Within LDA, monoclinic CoNi in No. 12 (remark: doubtful: it includes the strain energy of another functional's geometry) is found to have an energy relative to the P4/nmm structure of 10.77 meV/atom.
Within PBEsol, AgAu2Sn4 in R-3m is found to have a formation energy of -0.1 eV/atom.
Within MACE-MPA-0 (machine-learned potential), rhombohedral LiIrSn$_2$O$_6$ in No. 146 (in the LiIrPb$_2$O$_6$ lattice) (remark: doubtful: it relaxed to a cell whose proportions differ from the given one's by over 8%) is found to have an elastic constant C11 of 92.03 GPa, an elastic constant C12 of 11.71 GPa, an elastic constant C13 of -56.46 GPa, an elastic constant C33 of -104.7 GPa and an elastic constant C44 of 8.24 GPa.
orthorhombic FeMn$_2$PtNi$_4$ in No. 47 was studied in PBEsol+SOC (remark: not the ground state), where its theoretical band gap equals 0.0 eV.
triclinic C$_{10}$H$_7$F$_2$N$_3$O in No. 2 (under an applied pressure of 1.5 GPa) was studied in MGGAC, where its theoretical band gap equals 3.6 eV.
Within SevenNet-0 (machine-learned potential), tetragonal LaYO$_2$Te in No. 107 is found to have a shear modulus (Hill average) of 25.95 GPa, a Young's modulus (Hill average) of 68.72 GPa, an elastic constant C11 of 129.7 GPa, an elastic constant C12 of 50.53 GPa, an elastic constant C13 of 37.23 GPa and an elastic constant C33 of 90.03 GPa.
Within HSE06, monoclinic Al$_2$Se$_3$S$_2$ in No. 8 (uniaxial strain ε = -2% along [010]) is found to have a theoretical band gap of 2.6 eV.
Within MACE-MPA-0 (machine-learned potential), rhombohedral KMg$_4$Bi$_3$ in No. 166 is found to have an elastic constant C44 of 9.61 GPa, a Poisson's ratio (Hill average) of 0.278, a longitudinal speed of sound in a polycrystal of 2.708 km/s, a transverse speed of sound in a polycrystal of 1.503 km/s and an elastic Debye temperature of 154.6 K.
tetragonal BaMn$_2$Ge$_2$ in No. 139 ((001) biaxial strain, ε = +2%) was studied in LDA, where its energy relative to the unstrained cell equals 4.799 meV/atom and its mean in-plane stress, positive in tension equals 1.981 GPa.
trigonal Cd$_6$Zn$_2$Se$_5$Te$_3$ in No. 156 (strained +0.75% in shear between [0001] and [1-100]) was studied in PET-MAD-S 1.6 (machine-learned potential), where its energy relative to the unstrained cell equals 0.061 meV/atom and its shear stress equals 0.093 GPa.
Within HISS, monoclinic NiWSe$_4$ in No. 13 (uniaxial strain ε = +1.5% along [100]) is found to have a theoretical band gap of 0.0 eV.
Within EAM (force field), FePt2Ni6 in C2/m is found to have a shear modulus (Hill average) of 59.99 GPa, a Young's modulus (Hill average) of 162.2 GPa, a Poisson's ratio (Hill average) of 0.352, a longitudinal speed of sound in a polycrystal of 4.535 km/s, a transverse speed of sound in a polycrystal of 2.168 km/s and an elastic Debye temperature of 321.2 K.